First-principles data

DFT-r2SCAN gives Li4CaBi2 (R-3m) an effective mass of electrons of 0.35 m₀. DFT-r2SCAN gives AgAuAl2O4 (P-3m1) ((2,2) superlattice) an effective mass of electrons of 0.63 m₀.